First-principles data

Compound	Space group	Method	Result
SrPbHgCl6	P-31c	r2SCAN+rVV10	formation energy -1.7 eV/atom
MgCuAu3	C2/c	r2SCAN	formation energy -0.3 eV/atom
Tl2UPuBr8	P2/m	r2SCAN+U	electron effective mass 25.00 m_e
HfAu4Ga	Cmmm	r2SCAN	resistivity times mean free path along worst axis 37.8 ×10⁻¹⁶ Ω m²
Ca8In3	P-1	r2SCAN	log moment slope with log volume 0.92; hydrostatic bulk modulus 27.4 GPa
FeGa2Se3S	P1	r2SCAN	nearest neighbours (Ga–S) 2.30 Å; nearest neighbours (Fe–S) 2.33 Å; nearest neighbours (Ga–Se) 2.41 Å
Ba2LaNb5O15	P4/mbm	r2SCAN	electrons per atom (filled shells, Ba 5p) 5.9; band centre from the Fermi level (filled shells, Ba 5p) -14.11 eV; electrons per atom (filled shells, La 5d) 1.1; band centre from the Fermi level (filled shells, La 5d) -6.00 eV; electrons per atom (filled shells, La 4f) 0.2; band centre from the Fermi level (filled shells, La 4f) -4.56 eV
LuCrB4	Pbam	r2SCAN	mean Bader charge (Lu) 1.74 e; mean Bader charge (Cr) 0.89 e; mean Bader charge (B) -0.66 e
MoRu3	Pmmn	r2SCAN	elastic constant (C11) 604 GPa; elastic constant (C12) 198 GPa; elastic constant (C13) 197 GPa; elastic constant (C22) 542 GPa; elastic constant (C23) 203 GPa; elastic constant (C33) 541 GPa
Ca2Zn3	Immm	r2SCAN	shear modulus 26.7 GPa; Young's modulus 66.9 GPa; Poisson ratio 0.25; density 4.10 g/cm³; hydrostatic bulk modulus 44.3 GPa; universal anisotropy index 0.87
CoPaNpS4	P-1	HSE06	computed band gap 0.9 eV
Mg2ScMoO6	P1	r2SCAN+U	elastic constant (C24) -4.8 GPa; elastic constant (C25) 4.6 GPa; elastic constant (C26) -4.1 GPa; elastic constant (C34) -0.6 GPa; elastic constant (C35) -4.8 GPa; elastic constant (C36) -2.7 GPa
PdPuOTe2	P4/nmm	r2SCAN	plasma frequency 3.83 eV; rms Fermi velocity 3.45 ×10⁵ m/s; resistivity times mean free path 18.0 ×10⁻¹⁶ Ω m²; lowest plasma frequency 1.02 eV; highest plasma frequency 4.64 eV; resistivity times mean free path along best axis 13.2 ×10⁻¹⁶ Ω m²
Ti6AuSb	Pm-3	r2SCAN	computed band gap 0.0 eV
CrCoRh	Cmcm	r2SCAN	resistivity times mean free path along worst axis 22.5 ×10⁻¹⁶ Ω m²
LaY2Pt2	P4/mbm	r2SCAN	resistivity times mean free path along worst axis 18.0 ×10⁻¹⁶ Ω m²
Rb2K2HgP2	R-3m	r2SCAN+rVV10 shifted to the HSE06 gap	refractive index at long wavelengths 2.28; electronic permittivity 5.18; refractive index at 589 nm 2.76; birefringence at long wavelengths 0.663; birefringence at 589 nm 1.199; onset of direct absorption at 1 per μm 2.22 eV
SrCa2N2	P-3m1	r2SCAN	electron density of states mass 0.36 m_e; effective density of conduction states at 300 K 5.5e+18 per cm³; distance to the next conduction band 1.50 eV; hole mass 1.7 m_e; hole density of states mass 4.0 m_e; effective density of valence states at 300 K 2e+20 per cm³
RbTl2TiBr6	P-1	r2SCAN+U+rVV10	computed least direct gap 1.73 eV; computed band gap with spin-orbit coupling 1.50 eV
CrSnF4	C2/c	r2SCAN+U	electrons per atom (filled shells, Cr 3d) 4.3; band centre from the valence band top (filled shells, Cr 3d) -1.48 eV; electrons per atom (filled shells, Sn 5s) 1.7; band centre from the valence band top (filled shells, Sn 5s) -5.53 eV; electrons per atom (filled shells, Sn 5p) 0.9; band centre from the valence band top (filled shells, Sn 5p) -5.65 eV
Ca2Ni2Ga	C2/c	r2SCAN	states at the Fermi level per eV per atom of its element (Ca 3d) 0.19; states at the Fermi level per eV per atom of its element (Ni 3d) 0.34; states at the Fermi level per eV per atom of its element (Ga 4s) 0.025; states at the Fermi level per eV per atom of its element (Ga 4p) 0.63
Y8C3O	R-3m	r2SCAN+rVV10	mean interband ε2 from 800 to 2500 nm 15
Sb3As	R-3m	r2SCAN+rVV10	resistivity times mean free path along worst axis 10.5 ×10⁻¹⁶ Ω m²
SrPd4Si	Pmma	r2SCAN	states at the Fermi level per eV per atom of its element (Sr 4d) 0.35; states at the Fermi level per eV per atom of its element (Pd 4d) 0.17; states at the Fermi level per eV per atom of its element (Si 3p) 0.25